According to r2SCAN+rVV10, calcium-doped ZnO, hexagonal BN-like polymorph with planarity enforced, 25% cation-site doping (clamped to the wurtzite phase's (0001) plane at +1% biaxial strain, one quasi-random Zn36Ca12O48 cell) has an effective coordination number of Zn of 3.4, an average bond length l_av of Zn of 1.943 Å, an effective coordination number of Ca of 4.6, an average bond length l_av of Ca of 2.213 Å, an effective coordination number of O of 3.4 and an average bond length l_av of O of 1.988 Å. According to r2SCAN+rVV10, zinc blende ZnO with Se on 8.33% of the anion sites (stress-free, Zn48O44Se4 cell) has an effective coordination number of Zn of 3.8, an average bond length l_av of Zn of 1.984 Å, an effective coordination number of O of 4.0, an average bond length l_av of O of 1.976 Å, an effective coordination number of Se of 4.0 and an average bond length l_av of Se of 2.363 Å.